Calculated properties

compound & case & functional & remark & O 1s BE shift (initial state only) vs. mean O BE of the defect-free film [eV] & initial-state O 1s core-level binding energy shift relative to the same atom in the defect-free structure [eV] \\
\hline
InGaZnO4 in the amorphous state & O atom (bonded to 2 In and 2 Zn; 3.97 Å from the defect) at interstitial H (charge +1; as a hydroxyl; nearest metals Zn at 2.3 Å, Zn at 2.3 Å, Zn at 2.5 Å, In at 2.6 Å and Ga at 2.9 Å) & r²SCAN & not checked against measurements; a learned potential made the glass; without the cell's charged background, about 0.2 eV higher per unit of positive charge; with the core hole its sign may differ & 0.73 & 0.14 \\